According to r²SCAN+rVV10, the reaction 1/2 I2(g) → I(surface) on W(110) surface carrying 10.6 adsorbed iodine atoms per nm², with no termination before adsorption (surface unit cell of 0.85 nm²) (remark: this method missed its lab check; a rebuilt layer, which a real surface needn't reach) has a cumulative average reaction energy up to this coverage, starting from zero of -1.46 eV and a coverage-averaged reaction energy, 7.1 nm⁻² → this coverage of 0.23 eV.
According to r²SCAN+rVV10, the reaction I(g) → I(surface) on Si(111) slab with I surface coverage of 11.7 atoms per square nanometre, built from the bare (2×2) surface with adatoms and rest atoms (surface unit cell of 1.53 nm²) (remark: this method missed its lab check on metals; a rebuilt layer, which a real surface needn't reach) has a cumulative average reaction energy up to this coverage, starting from zero of -2.20 eV.